Simulation summary

Task: estimate the MACE-MPA-0 (machine-learned potential) result for Fe3Co2Cu7 (space group P-4m2).
Answer: elastic constant C44 95.26 GPa, Poisson's ratio (Hill average) 0.318, longitudinal speed of sound in a polycrystal 5.176 km/s, transverse speed of sound in a polycrystal 2.672 km/s and elastic Debye temperature 389.7 K